Crystal & Space group & System & Theory & Remark & Result & lab value \\
\hline
Fe3N2 (iron nitride) & I4/mmm, #139 & AFM, alternating (110) planes & DFT-HSE06 & - & largest spin moment on one atom 3.241 μB & - \\
ErIrSi3 & I4mm & - & DFT-r2SCAN & - & volume 17 Å³ per atom & - \\
Cs4Ag2PBi & Amm2 & - & DFT-HSE06 & - & volume 41 Å³ per atom & - \\
Y3AuZn2Al3 & P-62m & - & SevenNet-l3i5 (machine-learned potential) & - & elastic constant C44 29.15 GPa; Poisson's ratio (Hill average) 0.364; longitudinal speed of sound in a polycrystal 4.075 km/s; transverse speed of sound in a polycrystal 1.881 km/s; elastic Debye temperature 230.2 K & - \\
CH3N3O2Se & P-1, #2 & (010) biaxial strain, ε = +1.6% & PET-MAD-S 1.6+D3(BJ) (machine-learned potential) & - & volume 12 Å³ per atom & - \\
BaCuScSeTe2 & Cmc21, #36 & - & MS1 & doubtful: it includes the strain energy of another functional's geometry & formation energy -1.3 eV per atom & - \\
C4H6N2O4 & P-1, #2 & at 1 GPa & r2SCAN+D3(BJ)-ATM & doubtful & electron effective mass 5.23 electron masses & - \\
BaNi3O4 & Cmmm & - & PBEsol+DMFT & not the ground state & largest lasting moment of a d shell in the paramagnet 1.849 μB; largest instantaneous moment of a d shell 1.907 μB & - \\
D019 SnV3 & - & (0001) biaxial strain, ε = -0.5% & PET-MAD-S 1.6 (machine-learned potential) & - & energy relative to the unstrained cell 0.535 meV/atom; mean in-plane stress, positive in tension -1.124 GPa & - \\
LaLuO3 (lanthanum lutetium oxide) & P3m1, #156 & (11-20) biaxial strain, ε = +0.8% & PBEsol+D3(BJ) & - & calculated smallest direct gap 4.217 eV & unstrained LaLuO3 (perovskite, Pnma): optical gap 5.6 eV \\
ordered Cd0.875Zn0.125S0.75Se0.25 & P3m1, #156 & - & DFT-HSE06 & - & lattice constant a 4.172 Å; lattice constant c 27.24 Å; density 4.863 g/cm³; mean distance to the nearest neighbour 2.533 Å & - \\
Pt-Cu-Al compound PtCu2Al4 & C2/m, #12 & - & PET-OMat-S (machine-learned potential) & - & volume 14 Å³ per atom & - \\